Calculated properties

When a short-circuited Mo(110)/wurtzite AlN(0001)/Mo(110) capacitor (8 cation planes thick, bcc Mo strained to fit the film, abrupt single-domain model, polarized from bottom to top, with one N moved from the film's outermost layer into the electrode at the bottom interface, one per 42 Å², neutral cell) is calculated with PBEsol on r²SCAN+rVV10 geometries (remark: not checked against measurements; includes the electrode's rearranging), the N transfer energy from the film into the electrode is 2.55 eV.